Na3LiPu2Te6 (space group C2/m) by r2SCAN+rVV10 => nearest neighbours (Pu–Te) 3.04 Å, nearest neighbours (Li–Te) 3.09 Å, nearest neighbours (Na–Te) 3.19 Å